Computed values

Calculations on non-crystalline aluminum yttrium silicon oxynitride (Al₀.₇₃Y₀.₂₁Si₀.₀₆O₀.₉₁₄N₀.₄₁₁) with r2SCAN+rVV10 (remark: a learned potential made the glass) yield a mass per unit volume of 3.607 g cm⁻³, a tensile modulus of 146.763 GPa, an average coordination number of the cations of 4.612, a bond length (mean) of 1.964 angstrom and a formation energy per atom (E_form) of -2.700 eV/atom.
With r2SCAN+rVV10, we obtain for amorphous La64Mg29Si7 oxide (remark: a learned potential made the glass; this method failed its lab check; its conductivities tend to be low) an Allen-Feldman thermal conductivity at 100 K of 0.428 W m⁻¹ K⁻¹, an Allen-Feldman thermal conductivity at 150 K of 0.573 W m⁻¹ K⁻¹, an Allen-Feldman thermal conductivity at 200 K of 0.670 W m⁻¹ K⁻¹, an Allen-Feldman thermal conductivity at 250 K of 0.734 W m⁻¹ K⁻¹, an Allen-Feldman thermal conductivity at 400 K of 0.826 W m⁻¹ K⁻¹ and an Allen-Feldman thermal conductivity at 500 K of 0.853 W m⁻¹ K⁻¹.
Calculations on a-Co₀.₇₃B₀.₂Zr₀.₀₇ with r2SCAN (remark: a learned potential made the glass) yield a harmonic vibrational heat capacity per unit mass at 100 K of 0.222 J/(g K), a harmonic vibrational heat capacity per unit mass at 150 K of 0.310 J/(g K), a harmonic vibrational heat capacity per unit mass at 200 K of 0.363 J/(g K), a harmonic vibrational heat capacity per unit mass at 250 K of 0.396 J/(g K), a harmonic vibrational heat capacity per unit mass at 300 K of 0.418 J/(g K) and a harmonic vibrational heat capacity per unit mass at 400 K of 0.444 J/(g K).
With r2SCAN+rVV10, we obtain for amorphous Al32Hf31Si26Sc11 oxide (remark: a learned potential made the glass) a volumetric mass density of 5.09 g cm⁻³.
With r2SCAN+rVV10, we obtain for non-crystalline Te₀.₅₂S₀.₂₈Ge₀.₂ (remark: a learned potential made the glass; this method failed its lab check; its conductivities tend to be low) an Allen-Feldman thermal conductivity at 300 K of 0.129 W m⁻¹ K⁻¹ and an α(300 K) of 0.108 mm²/s.
With r2SCAN with HSE06's shift, we obtain for non-crystalline Ta₀.₈₈Ba₀.₁₂O₂.₃₂ (remark: a learned potential made the glass) a theoretical E_Tauc of 4.629 eV and a refractive index at a wavelength of 633 nm of 2.059.
With HSE06, we obtain for the point defect Cl_O in non-crystalline O-Hf-Si-N (18.2 at.% Hf, 18.2 at.% Si and 18.2 at.% N, balance O) (site mean, εF = ε_VBM, chemical potentials taken from the total energies of the Cl₂ and O₂ molecules) (remark: this method failed its lab check in oxides; a learned potential made the glass; the carrier often lies away from the defect) a ΔEf (charge state 0) of 4.45 eV and a ΔEf (charge state -1) of 7.46 eV.
With r2SCAN+rVV10, we obtain for non-crystalline Si₀.₆₉La₀.₂₅Zr₀.₀₆O₁.₈₈ (remark: a learned potential made the glass; this method failed its lab check; its conductivities tend to be low) an Allen-Feldman thermal conductivity at 300 K of 0.678 W m⁻¹ K⁻¹ and an α(300 K) of 0.358 mm²/s.
Calculations on non-crystalline Se₀.₆Ge₀.₂₃As₀.₁₇ with r2SCAN+rVV10 (remark: a learned potential made the glass) yield a ⟨Z*⟩ of As of 1.22 e, a ⟨Z*⟩ of Ge of 2.35 e and a ⟨Z*⟩ of Se of -1.24 e.
Calculations on amorphous Sb5Se87Te8 with r2SCAN+rVV10 (remark: a learned potential made the glass) yield a high-frequency dielectric constant ε∞ of 9.39 and a static relative permittivity of 13.9.
Calculations on non-crystalline HfTiZrOx (Hf:Ti:Zr = 83:9:8) with r2SCAN+rVV10 (remark: a learned potential made the glass; this method failed its lab check; its conductivities tend to be low) yield an Allen-Feldman thermal conductivity at 100 K of 0.407 W m⁻¹ K⁻¹, an Allen-Feldman thermal conductivity at 150 K of 0.566 W m⁻¹ K⁻¹, an Allen-Feldman thermal conductivity at 200 K of 0.689 W m⁻¹ K⁻¹, an Allen-Feldman thermal conductivity at 250 K of 0.780 W m⁻¹ K⁻¹, an Allen-Feldman thermal conductivity at 400 K of 0.929 W m⁻¹ K⁻¹ and an Allen-Feldman thermal conductivity at 500 K of 0.976 W m⁻¹ K⁻¹.
Calculations on non-crystalline Si₀.₇₁C₀.₂₃O₀.₀₆ (mass density 2.424 g cm⁻³) with r2SCAN+rVV10 (remark: a learned potential made the glass) yield a harmonic vibrational heat capacity per unit mass at 100 K of 0.245 J/(g K), a harmonic vibrational heat capacity per unit mass at 150 K of 0.419 J/(g K), a harmonic vibrational heat capacity per unit mass at 200 K of 0.558 J/(g K), a harmonic vibrational heat capacity per unit mass at 250 K of 0.664 J/(g K), a harmonic vibrational heat capacity per unit mass at 300 K of 0.744 J/(g K) and a harmonic vibrational heat capacity per unit mass at 400 K of 0.849 J/(g K).
With r2SCAN+rVV10, we obtain for non-crystalline Ta₀.₇Zr₀.₃O₂.₃₅ (remark: a learned potential made the glass; this method failed its lab check; its conductivities tend to be low) an Allen-Feldman thermal conductivity at 600 K of 0.894 W m⁻¹ K⁻¹.
With r2SCAN, we obtain for non-crystalline Hf₀.₆₅Ta₀.₂₆Si₀.₀₉O₂.₁₃ (remark: a learned potential made the glass) a static relative permittivity of 17.354.
Calculations on non-crystalline Zr₀.₆₄Ti₀.₀₈Nb₀.₀₆Te₀.₂₂O₂.₀₃ with r2SCAN+rVV10 (remark: a learned potential made the glass; this method failed its lab check; its conductivities tend to be low) yield an Allen-Feldman thermal conductivity at 600 K of 0.999 W m⁻¹ K⁻¹.
With r2SCAN+rVV10, we obtain for non-crystalline Si₀.₅K₀.₃P₀.₂O₁.₆₅ (remark: a learned potential made the glass; this method failed its lab check; its conductivities tend to be low) an Allen-Feldman thermal conductivity at 600 K of 0.622 W m⁻¹ K⁻¹.